Within DFT (PBEsol), CoNiB (Fmmm) is found to have a cell volume per atom of 8 Å3/atom. Within r2SCAN meta-GGA, In2TeSSe (Cc) is found to have a cell volume per atom of 35 Å3/atom. Within MACE-MPA-0 (machine-learned potential), Sn3Ni2 (P-3m1) is found to have a bulk modulus B_0 of 81 GPa. Pd3Rb2Se4 (Fmmm) was studied in AM05, where its cell volume per atom equals 28 Å3/atom. CdZnMgO3 (P1) was studied in DFT-LDA (remark: doubtful: it includes the strain energy of another functional's geometry), where its ΔE_f equals -2.0 eV atom⁻¹. Within HSE06 hybrid DFT, SrPb2BaO4 (Cmmm) is found to have a ΔE_f of -1.7 eV atom⁻¹. Within PBEsol+DMFT, Sc2TiIn3 (P4/mmm) is found to have a maximum dynamically screened moment of a d shell in the paramagnetic state of 0.506 μ_B, a max. instantaneous d moment of 1.707 μ_B and a quasiparticle mass enhancement factor m*/m_b of 1.157. BiCuNa2 (Cmcm) was studied in r²SCAN50+SOC, where its calculated E_g (direct) equals 2.653 eV. Within rVV10, CoCu2Ba2O2Se2 (I4/mmm) is found to have a magnetic moment of 0.2 Bohr magnetons per atom. HgCu2SiSe4 (I-42m) was studied in PBEsol+D3(BJ), where its lowest q = 0 optical phonon frequency ν_opt (minus sign if imaginary) equals 28.42 1/cm. LuNaP2O6 (R3) was studied in r²SCAN+D3(BJ)-ATM, where its cell volume per atom equals 14 Å3/atom. Ge4SSeTe2 (R3m) (-1% biaxial strain in the (0001) plane) was studied in rev-vdW-DF2, where its calculated E_g (direct) equals 0.697 eV. Within r2SCAN meta-GGA, KLaO2 (P63/mmc) (remark: without LO-TO splitting) is found to have an ω_max(Γ) of 443 1/cm. Within PBEsol+D3(BJ), CaCdCu4O6 (Pmm2) (-1.5% biaxial strain in the (100) plane) is found to have a DOS within ~0.4 eV of E_F of 0.292 states/eV per atom. MoW4Nb (C2/m) (at 2 GPa) was studied in r2SCAN meta-GGA, where its maximum first-shell Nb–neighbour separation r_max equals 2.766 Å and its volume change equals -0.685 %. AuKC2 (P42/mmc) (+1.2% biaxial strain in the (001) plane) was studied in r²SCAN+rVV10, where its cell volume per atom equals 24 Å3/atom. Ag2P2O7 (C2/m) (+3.38% shear strain between [001] and [010]) was studied in rVV10, where its DOS within ~0.4 eV of E_F equals 0.316 states/eV per atom. Within r2SCAN meta-GGA, La3ZnIn2 (P4/mmm) is found to have a cell volume per atom of 29 Å3/atom. AgZn2GaSe4 (I-42m) (+1.2% uniaxial strain along [110]) was studied in r²SCAN+D4, where its total energy per atom referenced to zero strain equals 0.691 meV atom⁻¹ and its stress along the uniaxial loading direction (positive for tension) equals 0.787 GPa. Within WC, ScGeIO6 (P312) (remark: doubtful: it relaxed to a cell whose proportions differ from the given one's by over 8%; without LO-TO splitting) is found to have an ω_max(Γ) of 630 1/cm. Within PET-OMAD-S+D3(BJ) (machine-learned potential), ordered Zr0.75Ti0.25S2 (R-3m) is found to have a cell volume per atom of 20 Å3/atom. Within DFT-LDA, L12 Rh3Ta (Pm-3m) (+2.4% uniaxial strain along [001], other dimensions held) is found to have a DOS within ~0.2 eV of E_F of 0.539 states/eV per atom, an average Fermi velocity of 5.288 10⁵ m/s, a total energy per atom referenced to zero strain of 11.70 meV atom⁻¹ and a stress along the uniaxial loading direction (positive for tension) of 11.05 GPa. Within r²SCAN+rVV10, Sn2OH2 (C2/m) is found to have a theoretical density of 5.193 g/cm³, a ⟨d_NN⟩ of 1.983 Å, a lattice parameter a of 8.609 Å, a b of 7.727 Å, a lattice constant c of 4.933 Å and an angle between the a and c axes of the conventional cell of 95.38 °. Within r2SCAN meta-GGA, SnCu2MgTe4 (I-42m) (remark: doubtful) is found to have an average electron effective mass of 0.08 m_e. antiperovskite copper palladium nitride was studied in DFT (PBEsol), where its calculated energy gap equals 0.0 eV. Within r2SCAN meta-GGA, Ga2LiCsS4 (I-4) is found to have a theoretical density of 3.338 g/cm³, a ⟨d_NN⟩ of 2.475 Å, a lattice parameter a of 6.648 Å, a lattice constant c of 9.173 Å and an average distance from the Cs site to its 4 nearest neighbors of 3.224 Å. Within DFT (PBEsol), BeCuF4 (P21/c) is found to have a maximum local spin moment of 0.731 μ_B. AlSnMg6 (P4/mmm) (on the lattice of Mg6GaAl) was studied in DFT (PBEsol) (remark: doubtful: the k-mesh, or the interpolation on it, may be too coarse), where its DOS within ~0.2 eV of E_F equals 0.413 states/eV per atom. Within SevenNet-l3i5 (machine-learned potential), LaCo4Al (Cmmm) is found to have a cell volume per atom of 15 Å3/atom. GaZnCuIr (I-4m2) was studied in HSE06 hybrid DFT, where its lowest q = 0 optical phonon frequency ν_opt (minus sign if imaginary) equals 86.77 1/cm. Within RS-DDH, Na2RbSbO4 (I-42m) is found to have a calculated energy gap of 6.2 eV. Within MACE-MPA-0 (machine-learned potential), VRu2 (Immm) is found to have a bulk modulus B_0 of 265 GPa.